Simulation summary

1. iridium germanide (IrGe), thin film exposing the (001) face, ~9 Å thick, outermost Ge replaced by Si: DFT (PBEsol) workfunction 4.79 eV
2. yttrium scandium indium nitride (YScInN3) (P3m1), Hf-for-Y substitution, 1 of 4 replaced: DFT (PBEsol) unit-cell edge length a 3.293 Å, cell parameter along the c axis 7.934 Å, average distance from the impurity site to the 6 nearest atoms 2.250 Å, per-atom volume change ΔV/V0 -1.916 %
3. ZrGeSi4N8 (F-43m): DFT (PBE) me* 0.30 mₑ
4. strontium gold silicide (SrAuSi3) (I4mm), Pd-for-Au substitution, 1 of 5 replaced: vdW-DF-C09 mean density of states in a window of roughly ±0.4 eV centred on EF 0.282 states/eV per atom
5. 2H-MoTe2 (P63/mmc), 2D form, 3L: r2SCAN meta-GGA (remark: doubtful) hole effective mass (harmonic mean over directions) 1.812 mₑ
6. lead cadmium sulfide (Pb3CdS4) (R-3m): DFT (PBE) unit-cell edge length a 4.159 Å, cell parameter along the c axis 40.71 Å, density 7.046 g/cm3, mean distance to the closest neighbouring atom 2.916 Å, separation of the closest pair of atoms 2.809 Å
7. half-Heusler CoTaSb, neutral Sb vacancy, cell size N_atoms = 24: DFT (PBE) mean radial shift ⟨Δr⟩ of the defect's first neighbours (negative if inward) 0.055 Å, maximum atomic displacement in the host lattice 0.224 Å
8. BiSnSbTe4 (R3m), 2D form, 1-layer: rVV10 ΔHf -0.15 eV per atom
9. AuCuSn2 intermetallic (P312), (11-20) surface plane, 11.0 Å slab: r2SCAN meta-GGA workfunction 4.44 eV
10. NaNO2 (Imm2), Se-for-N substitution, 1 of 8 replaced: WC (remark: doubtful: it includes the strain energy of another functional's geometry) substitution energy E_sub -0.21 eV
11. gallium aluminum arsenide (Ga5AlAs6) (P3m1), neutral antisite Al on the As sublattice (site 5 of 6), cell size N_atoms = 36: DFT (PBEsol) mean radial shift ⟨Δr⟩ of the defect's first neighbours (negative if inward) 0.036 Å, maximum atomic displacement in the host lattice 0.127 Å
12. yttrium lutetium oxide (YLuO3) (P3m1), (11-20) surface plane, 3.6 Å slab: DFT (PBE) electron affinity (EA) 2.01 eV
13. ilmenite-type TiCdO3: DFT (PBEsol) frequency of the highest optical mode at Γ in the computed cell 677.0 1/cm
14. SiO2 (C2), neutral interstitial Cu, cell size N_atoms = 36: RPBE (remark: doubtful) computed max. energy gap near EF 0.960 eV; vs expt.: undoped SiO2 (phase not stated): band gap 9.0 eV (300 K)
15. rock-salt AgCl (Fm-3m): r2SCAN meta-GGA (remark: doubtful: it includes the strain energy of another functional's geometry) ΔHf -0.62 eV per atom; vs expt.: formation enthalpy -127.1 kJ/mol (chlorargyrite, 298.15 K)
16. GeSi2N4(0 1 0) surface (P21/m), 7.4 Å slab: HSE06 hybrid DFT computed band gap 2.19 eV
17. Al3GaP2As2 (P1), Ge-for-Al substitution (next to 1 As and 3 P), 1 of 12 replaced: DFT (PBEsol) unit-cell edge length a 3.947 Å, length of lattice vector b 6.812 Å, cell parameter along the c axis 6.816 Å, average distance from the impurity site to the 4 nearest atoms 2.426 Å, per-atom volume change ΔV/V0 0.102 %
18. TaWMo2P4 (Pmm2), B substituting for P (next to 2 Mo and 4 Ta), 25% B: r2SCAN meta-GGA mean density of states in a window of roughly ±0.4 eV centred on EF 0.377 states/eV per atom
19. Mg3Sb2As2P2 (Cmm2): DFT (PBEsol) mean density of states in a window of roughly ±0.4 eV centred on EF 0.262 states/eV per atom
20. ilmenite-type MgSnO3 (R-3): PBE+D3(BJ) (remark: doubtful: it includes the strain energy of another functional's geometry) ΔHf -2.23 eV per atom
21. BiLiCl2Br2 (Cmmm), 2D form, 5L: r2SCAN+rVV10 electron affinity (EA) 4.02 eV
22. ReSSe (P-6m2): PBE+D3(BJ) mean density of states in a window of roughly ±0.4 eV centred on EF 0.769 states/eV per atom
23. Al2PSb (P3m1): DFT (PBEsol) C44 26.90 GPa
24. GaIn5N3As3 (P31m), Sb-for-As substitution (next to 1 Ga and 3 In), 1 of 9 replaced: DFT-LDA mean density of states in a window of roughly ±0.4 eV centred on EF 0.247 states/eV per atom
25. Sn2SiGeO8 (P1): HSE06@PBE computed band gap 3.95 eV
26. VO2(R), (0 0 1) surface plane, 4.2 Å slab: SevenNet-0 (machine-learned potential) E_surf 1.42 J m⁻²
27. Ge5Si3C4 (Pm): GFN1-xTB (tight binding) mean density of states in a window of roughly ±0.4 eV centred on EF 0.066 states/eV per atom, GH 59.90 GPa, E_VRH 151.9 GPa
28. hcp Ag(0001) surface (P63/mmc), 4.7 Å slab: r2SCAN meta-GGA (remark: doubtful: the k-mesh, or the interpolation on it, may be too coarse) workfunction 4.63 eV; vs expt.: Ag (Fm-3m): work function 4.7 eV (photoelectric)
29. antifluorite Na2O(1 1 1) surface, 9.6 Å slab: HSE06@PBE electron affinity (EA) 1.35 eV
30. chromium nickel antimonide (Cr3NiSb4) (P-3m1): DFT (PBEsol) mean atomic volume 18.7 A^3/atom
31. indium telluride (InTe) (P63/mmc), 2D form, 2L: SevenNet-0+D3(BJ) (machine-learned potential) cleavage energy 0.33 J m⁻²
32. KYS2 (R-3m), (11-20) surface, 6.1 Å film: AM05 valence band maximum below the vacuum level 3.91 eV